[GGA-PBE] nickeline (NiAs) (P63/mmc), on the lattice of MnAs: density of states within about 0.2 eV of the Fermi level = 0.555 states/eV per atom, mean Fermi velocity = 5.675 10⁵ m/s, largest spin moment on one atom = 0.000 μB
[GGA-PBE] SnSb₂P₂I₂ (R3m): energy of formation = 0.07 eV/atom